Computed values

According to HSE06+rVV10 on r2SCAN+rVV10 geometries, free-standing h-BN monolayer with one six-membered ring removed, plus one Au adatom (where it lands, in a periodic sheet of 66 atoms) has an E_HOMO vs. vacuum level on the side with the atom of -4.33 eV and a LUMO energy referenced to vacuum at the atom-bearing face of -2.91 eV.

According to r2SCAN+rVV10, one hafnium atom on an unsupported 1H-WS2 monolayer with two neighbouring columns of sulfur removed (where it lands, in a periodic sheet of 77 atoms) has an E_HOMO vs. vacuum level on the side with the atom of -5.27 eV and a LUMO energy referenced to vacuum at the atom-bearing face of -4.31 eV.

At the HSE06+rVV10 on r2SCAN+rVV10 geometries level, one Pt atom on free-standing monolayer h-BN with a four-atom hole (one B and its three neighbours) (where it lands, in a periodic sheet of 68 atoms) shows an E_HOMO vs. vacuum level on the side with the atom of -5.67 eV and a LUMO energy referenced to vacuum at the atom-bearing face of -1.94 eV.

At the HSE06+rVV10 on r2SCAN+rVV10 geometries level, one Zn atom on a free-standing pristine HfS2 monolayer with the octahedral 1T structure (where it lands, in a periodic sheet of 48 atoms) shows an E_HOMO vs. vacuum level on the side with the atom of -5.99 eV and a LUMO energy referenced to vacuum at the atom-bearing face of -4.92 eV.

According to r2SCAN+rVV10, one titanium atom on an unsupported 1T-phase PtSe2 monolayer with one selenium vacancy on the upper side (where it lands from above, in a periodic sheet of 47 atoms) has an E_HOMO vs. vacuum level on the side with the atom of -5.56 eV and a LUMO energy referenced to vacuum at the atom-bearing face of -4.30 eV.

According to r2SCAN+rVV10, one Li atom on a free-standing pristine SnS2 monolayer with the octahedral 1T structure (where it lands, in a periodic sheet of 48 atoms) (remark: the spin state depends on the k-mesh) has an E_HOMO vs. vacuum level on the side with the atom of -4.87 eV and a LUMO energy referenced to vacuum at the atom-bearing face of -4.76 eV.

At the HSE06+rVV10 on r2SCAN+rVV10 geometries level, single Ca atom on free-standing monolayer 1H-MoS2 with a single Mo vacancy (where it lands, in a periodic sheet of 80 atoms) shows an E_HOMO vs. vacuum level on the side with the atom of -5.09 eV and a LUMO energy referenced to vacuum at the atom-bearing face of -4.25 eV.

At the r2SCAN+rVV10 level, one Au atom on suspended single-layer 1H-WSe2 with a vacancy cluster of one W plus its six nearest-neighbour Se atoms (where it lands, in a periodic sheet of 74 atoms) shows an E_HOMO vs. vacuum level on the side with the atom of -5.36 eV and a LUMO energy referenced to vacuum at the atom-bearing face of -4.97 eV.